Within RPBE, Ga diffusion in the Σ9 symmetric tilt grain boundary of fcc Au with (221) boundary plane and [1-10] tilt axis (remark: the same calculation in r2SCAN missed its lab check) is found to have a solute segregation energy from the preferred site in bulk gold (negative for binding) of -0.23 eV.